DFT results

Crystal	Symmetry	Functional	ΔH_f [eV/atom]
K4Fe4O7Cl2	P-3	PBE	-1.5
LiPd2F5	Cc	r2SCAN	-1.8